{"compound": "CaHg2Cd2S5", "space_group": "Imm2, orthorhombic", "method": "r2SCAN", "E_form [eV/atom]": -0.84}
{"compound": "Zn2SeS", "space_group": "P-4m2, tetragonal", "system": "periodic 4/4 multilayer", "method": "PET-OMat-S (machine-learned potential)", "average volume per atom [Å³/atom]": 21.9}